Simulation summary

- CsAgSnCl6 [P312]: DSH calculated smallest direct gap 6.041 eV
- MgCu₂InGaS₅ [Cm]: PET-OMat-S (machine-learned potential) bulk modulus 65 GPa
- In3Ga4P6As [R3m], +3% biaxial strain in the (0001) plane: r2SCAN (remark: without LO-TO splitting) highest zone-center phonon frequency 371 cm-1
- InGaNAs [Pmc2₁]: r2SCAN lattice constant a 3.815 Å, lattice constant b 6.542 Å, lattice constant c 5.984 Å, density 6.080 g/cm³, mean distance to the nearest neighbour 2.144 Å, mean distance from In to its 2 nearest neighbours 2.228 Å
- TlInPd₂F₆ [Fm-3m]: MS0 formation energy -1.37 eV/atom
- VWPt₆ [P-6m2]: PBEsol volume 14.8 Å³/atom
- BaAuGe2 [R-3m]: MS2 formation energy -0.52 eV/atom
- BaSrPb2Br8 [P-1]: vdW-DF2 volume 40.2 Å³/atom